Computed values

Crystal	Symmetry	Case	Theory	Remark	Result
aqueous [TeOF3(OH)2]⁻	-	octahedral, singlet	ωB97M-V/SMD//B3LYP-D4 with no outer waters	-	Te–F Wiberg bond index (min) 0.43; largest Te–F Wiberg bond order 0.45; Te–oxo bond order (Wiberg) 1.02; smallest WBI between Te and coordinated OH⁻ 0.62; maximum Te–OH Wiberg bond index 0.63
gas-phase reaction InCl3(py) → InCl3 + pyridine	-	py: pyridine	a collision-limit estimate on CCSD(T)//PBE0-D3(BJ)	not checked against measurements	log10(k∞,max/s⁻¹) at 200 °C 2.6; log10(k∞,max/s⁻¹) at 300 °C 5.3; log10(k∞,max/s⁻¹) at 400 °C 7.2
Ni2B	I4/mcm	-	r2SCAN+SOC	not checked against measurements	spin-summed Fermi surface area 39.3 Å⁻²; average carrier speed at the Fermi level 4.03 ×10⁵ m/s; N(EF) 0.571 states/(eV atom)
β-Si3N4 (0001) facet functionalized with NH2 at 6.0/nm² and NH at 6.0/nm²	-	Cl atom (bonded to Nb; accepting 2 H bonds from N; one of 5 alike) of intact adsorbed NbCl5, coverage 0.67 per nm²	r2SCAN ΔSCF on r2SCAN+rVV10 geometries	its lab check passed, but had no case like this; less sure, as electrons probably drifted into a level that the hole pulls down	Cl 2p3/2 binding energy (referenced to the vacuum level of the adsorbate-free surface, calibrated to one measured line) 203.07 eV
gaseous ScCp2Cl	-	10 Pa in 100 Pa of N2	ωB97M-V//PBE0-D3(BJ)	not checked against measurements	log10 f_monomer at equilibrium, formula-unit basis, 100 °C -3.8; log10 f_monomer at equilibrium, formula-unit basis, 200 °C -1.4; log10 f_monomer at equilibrium, formula-unit basis, 300 °C -0.1; log10 f_monomer at equilibrium, formula-unit basis, 400 °C 0.0
Al	Fm-3m	in compression along [100], other stresses relaxed	r2SCAN	-	length of the most stretched Al–Al bond at 0% compressive strain 2.820 angstrom; length of the most stretched Al–Al bond at 0.8% compressive strain 2.828 angstrom; length of the most stretched Al–Al bond at 2% compressive strain 2.839 angstrom; length of the most stretched Al–Al bond at 4% compressive strain 2.860 angstrom; length of the most stretched Al–Al bond at 6% compressive strain 2.885 angstrom; length of the most stretched Al–Al bond at 8% compressive strain 2.914 angstrom
B substituting for Ta in amorphous Ta2N	-	mean over sites	RPBE on r2SCAN geometries	not checked against measurements; a learned potential made the glass	site-substitution energy against elemental bulk B and Ta 1.07 eV
elementary step CH2CCCCH* + O* → CHCCCCH* + OH* on Mo(110)	-	-	harmonic transition-state theory on RPBE//rev-vdW-DF2	-	base-10 logarithm of the per-site forward rate constant in s⁻¹ at 200 °C and unit coverages -3.2; base-10 logarithm of the per-site forward rate constant in s⁻¹ at 300 °C and unit coverages -0.4; base-10 logarithm of the per-site forward rate constant in s⁻¹ at 400 °C and unit coverages 1.5; log10 of the backward rate constant in site⁻¹ s⁻¹ at 300 °C and unit coverages 6.5
gaseous (COF)2	-	name: oxalyl fluoride	PBE0-D3(BJ)//ωB97X-D3(BJ)	this method's mean absolute error is over its lab check's limit	adiabatic electron affinity (AEA) 1.63 eV
reaction Mo(N(CH3)2)2(NH3)* → Mo(N(CH3)2)(NH3)* + N(CH3)2* on Mo/N-terminated β-Mo2N(001)	-	-	rev-vdW-DF2	-	transition-state Mo–N bond length for the bond being broken 3.09 angstrom; magnitude of the imaginary frequency at the transition state in the rigid-slab approximation 141 1/cm; q_Bader(ads) at the TS -0.33 e; ZPE correction to the forward barrier -0.06 eV
the reaction Al(N(CH3)2)3* → Al(N(CH3)2)2* + N(CH3)2* on Al/Rh-terminated RhAl(110)	-	-	harmonic transition-state theory on r2SCAN+rVV10//rev-vdW-DF2	the same calculation in rev-vdW-DF2 missed its lab check on barriers	log10 k_fwd (s⁻¹) at 200 °C 6.8; log10 k_fwd (s⁻¹) at 300 °C 7.9; log10 k_fwd (s⁻¹) at 400 °C 8.7; log10 of the backward rate constant in site⁻¹ s⁻¹ at 300 °C and unit coverages 7.7; log10 of the fraction of gas-phase collisions with the surface that lead to reaction at 300 °C 0.0
the gas-phase dissociative electron attachment e⁻ + SiCl2(NMe2) → SiCl2 + NMe2⁻	-	-	r2SCAN-D4//ωB97X-D3(BJ)	not checked against measurements	thermodynamic threshold (T = 0 K) 1.93 eV